Simulation summary

We ran HISS + transition-state theory with r2SCAN prefactors on H_i in low-density a-InGaZnO₄ (ρ = 5.53 g/cm³) (168-atom sample no. 8) (remark: a learned potential made the glass; the activation energy is too high, to judge by measurements) and found that its activation energy of the defect's diffusivity (charge +1, 100 to 400 °C) is 1.57 eV and its log10 of the diffusivity's Arrhenius prefactor in cm²/s (charge +1, 100 to 400 °C) is -0.8.